Simulation summary

ordered Hf0.2Zr0.8N (No. 166) was studied in DFT-PBEsol, where its length of lattice vector a equals 3.212 Å and its unit cell dimension c equals 39.34 Å. GeSSe (No. 156) was studied in PBE+D3(BJ), where its length of lattice vector a equals 3.511 Å, its unit cell dimension c equals 5.840 Å, its density ρ equals 4.891 g cm⁻³, its ⟨dNN⟩ equals 2.481 Å and its mean separation ⟨d⟩ between germanium and its 6 closest neighbors equals 2.494 Å. In experiments on GeSSe (α), the density is 4 g/cm³. Within DFT-PBE, TiReGe (No. 157) is found to have a length of lattice vector a of 6.949 Å and a unit cell dimension c of 3.282 Å. Within rev-vdW-DF2, WZrSb2Cl2 (No. 187) is found to have a length of lattice vector a of 3.304 Å and a unit cell dimension c of 14.52 Å. Within DFT-PBE, Si substituting for Ge in Ni2Ge (Pnma) (25% Si) is found to have a length of lattice vector a of 5.150 Å, a unit-cell parameter b of 3.802 Å, a unit cell dimension c of 7.222 Å, an average distance from the dopant site to its 10 nearest neighbors of 2.455 Å and a volumetric strain based on volume per atom of -1.838 %. InGa2P3 (No. 36) was studied in DFT-PBE, where its length of lattice vector a equals 3.977 Å, its unit-cell parameter b equals 20.76 Å, its unit cell dimension c equals 6.564 Å, its density ρ equals 4.255 g cm⁻³, its ⟨dNN⟩ equals 2.412 Å and its shortest interatomic contact equals 2.376 Å. Within DFT-PBE, a Ge substitutional on Si (Ge_{Si}) (site 2 of 2) in α-Si3N4 (No. 159) (on 1 of 12 sublattice sites) is found to have a length of lattice vector a of 7.854 Å, a unit cell dimension c of 5.685 Å, an average distance from the dopant site to its 4 nearest neighbors of 1.836 Å and a volumetric strain based on volume per atom of 1.567 %. Within PBE+D3(BJ), 2H-SnS2 (ε_biaxial = -1.6%, strain plane (0001)) is found to have a length of lattice vector a of 3.609 Å and a unit cell dimension c of 5.887 Å. Measurements on unstrained SnS2 (hP3, P-3m1) find a = 3.64 Å. A C substitutional on N (C_{N}) (site 3 of 4) in Y6InAlN8 (No. 12) (12.5% C substitution) was studied in DFT-PBEsol, where its length of lattice vector a equals 21.71 Å, its unit-cell parameter b equals 3.386 Å, its unit cell dimension c equals 5.907 Å, its average distance from the dopant site to its 6 nearest neighbors equals 2.364 Å and its volumetric strain based on volume per atom equals 1.212 %. Within DFT-r2SCAN, As substituting for Te in Pb2STe (R-3m) (25% As) is found to have a length of lattice vector a of 4.373 Å, a unit cell dimension c of 21.36 Å, an average distance from the dopant site to its 6 nearest neighbors of 3.067 Å and a volumetric strain based on volume per atom of -3.456 %. Within DFT-PBEsol, tetragonal BaTiO3 is found to have a length of lattice vector a of 3.968 Å, a unit cell dimension c of 4.070 Å, a density ρ of 6.045 g cm⁻³, a ⟨dNN⟩ of 2.089 Å and a mean separation ⟨d⟩ between barium and its 12 closest neighbors of 2.831 Å. When it is measured, a = 3.99, c = 4.04 Å (tetragonal perovskite) and the density is 6.02 g/cm³ (tetragonal, calculated from crystal structure). Within rev-vdW-DF2, WMoSe2Te2 (P3m1) is found to have a length of lattice vector a of 3.418 Å and a unit cell dimension c of 13.60 Å. BGaAlSb3 (No. 156) was studied in DFT-PBEsol, where its length of lattice vector a equals 4.125 Å, its unit cell dimension c equals 10.26 Å, its density ρ equals 5.191 g cm⁻³, its ⟨dNN⟩ equals 2.466 Å and its shortest interatomic contact equals 2.277 Å. Within DFT-PBE, a film with its surfaces parallel to the (110) planes of ZnTe (ca. 9 Å thick) is found to have a length of lattice vector a of 4.370 Å, a unit-cell parameter b of 6.180 Å, a ⟨dNN⟩ of 2.627 Å and an out-of-plane distance between the outermost atoms of 6.985 Å. Within DFT-PBEsol, ordered Hf0.4Ti0.6N (No. 166) is found to have a length of lattice vector a of 3.075 Å and a unit cell dimension c of 37.23 Å. La4InSnGe4 (No. 83) was studied in DFT-PBE, where its length of lattice vector a equals 7.740 Å and its unit cell dimension c equals 4.459 Å. An ultrathin sheet of Pt2SeSTe2 was studied in DFT-r2SCAN, where its length of lattice vector a equals 3.809 Å, its ⟨dNN⟩ equals 2.540 Å, its out-of-plane distance between the outermost atoms equals 2.783 Å, its mean separation ⟨d⟩ between selenium and its 3 closest neighbors equals 2.581 Å and its mean separation ⟨d⟩ between sulfur and its 3 closest neighbors equals 2.482 Å. An I substitutional on S (I_{S}) in 1T-PtSSe (on 1 of 9 sublattice sites) was studied in PBE+D3(BJ), where its length of lattice vector a equals 3.692 Å, its unit cell dimension c equals 4.967 Å, its average distance from the dopant site to its 3 nearest neighbors equals 2.691 Å and its volumetric strain based on volume per atom equals 6.183 %. Within DFT-PBEsol, AlSb (No. 156) (ε_biaxial = -0.75%, strain plane (0001)) is found to have a length of lattice vector a of 4.317 Å and a unit cell dimension c of 7.185 Å. Within DFT-PBEsol, Ti substituting for Al (site 3 of 3) in AlGaN2 (P3m1) (8.33% Ti) is found to have a length of lattice vector a of 3.160 Å, a unit cell dimension c of 15.30 Å, an average distance from the dopant site to its 4 nearest neighbors of 1.977 Å and a volumetric strain based on volume per atom of 0.903 %. FeCoNi (I4mm) was studied in DFT-PBEsol, where its length of lattice vector a equals 2.454 Å, its unit cell dimension c equals 10.62 Å, its density ρ equals 9.006 g cm⁻³, its ⟨dNN⟩ equals 2.449 Å and its shortest interatomic contact equals 2.447 Å. Within DFT-PBEsol, BaCa2S3 (P-3m1) is found to have a length of lattice vector a of 4.151 Å and a unit cell dimension c of 10.23 Å. InGaPSb (P3m1) was studied in DFT-PBEsol, where its length of lattice vector a equals 4.219 Å and its unit cell dimension c equals 13.99 Å. A Hf substitutional on Sc (Hf_{Sc}) in C15 ScAl2 (No. 227) (6.25% Hf substitution) was studied in DFT-r2SCAN, where its length of lattice vector a equals 7.547 Å, its average distance from the dopant site to its 16 nearest neighbors equals 3.145 Å and its volumetric strain based on volume per atom equals -0.398 %.